Calculated properties

Within GFN1-xTB (tight binding), AuAg$_5$Cl$_6$ (gold silver chloride) (R3, no. 146) is found to have an average electron effective mass of 0.83 m0.
BaFe2TiO6 (R3) was studied in SCAN (remark: doubtful), where its average electron effective mass equals 4.92 m0.